Calculated properties

orthorhombic Bi2Se3 by r2SCAN+rVV10 → mean surface energy of the equilibrium shape 0.34 J/m², share of the equilibrium shape on its main form of face 41 %, flatness of the equilibrium shape 1.37, elongation of the equilibrium shape 1.411, sphericity of the equilibrium shape 0.85, formation energy of a 5 nm particle -0.341 eV per atom
Sr3AlO (P4/mmm, #123) by r²SCAN → volume 27.6 Å³/atom
Ba4Pd3 (I-43d, #220) by r²SCAN → net moment 0.00 μB/atom
C2H2N6 (P21/c) by r2SCAN+rVV10 → density 1.62 g/cm³, energy above competing phases 387 meV/atom, cohesive energy 4.63 eV/atom
TbMgSb (P4/nmm) by r2SCAN+rVV10 → density 6.55 g/cm³, energy above competing phases 148 meV/atom, states at Fermi level 0.38 per eV per atom
CuAg (P4/mmm) by r²SCAN → shear modulus 38 GPa, Young's modulus 104 GPa
CaLaMgTaO6 (Pc, #7) by r2SCAN+rVV10, without spin-orbit coupling, over all directions → mean electron mass 2.52 m_e
AgZn2Al (R-3m) by r²SCAN → volume 15.5 Å³/atom